DFT results

compound & symmetry & functional & density [g/cm³] & energy above competing phases [meV/atom] & cohesive energy [eV/atom] & measured \\
\hline
Ag$_2$HgGeS$_4$ & Pc & r2SCAN meta-GGA & 5.53 & -9 & 3.04 & Ag2HgGeS4 (orthorhombic): density = 5.629 g/cm³ (calculated from X-ray cell) \\
Sr$_2$Bi$_2$O$_2$Te$_3$ & C2/m & r2SCAN+rVV10 & 6.65 & -30 & 3.99 & - \\